{"compound": "an extra Ag atom in amorphous Al2O3", "system": "charge +1, mean over cells", "method": "DFT (r2SCAN)", "remark": "a learned potential made the glass", "atoms-in-molecules charge of Ag in the pre-migration state [e]": 0.62, "total magnetization at the starting point of the migration path [μ_B]": 0.0, "distance between Ag and the closest neighboring atom in the initial configuration for migration [Å]": 2.29, "E_strain(IS) of the amorphous host, migration [eV]": 0.36}
{"compound": "Ag interstitial in a-Ta2O5", "system": "charge state +1, averaged over the lowest-energy site in each cell", "method": "DFT (r2SCAN)", "remark": "a learned potential made the glass", "net Bader charge of Ag [e]": 0.74, "M_tot [μ_B]": 0.0}